Computed values

formula & symmetry & case & functional & result \\
\hline
MgBe$_2$Te$_3$ & Cc & - & PBEsol+D3(BJ) & directional harmonic mean hole mass ⟨1/m$_h$*⟩⁻¹ 0.325 m_e \\
Ag2HgGeS3Se & Cm & (010) surface, 7.9 Å film & PBEsol & E$_{vac}$ − E$_{CBM}$ 4.58 eV \\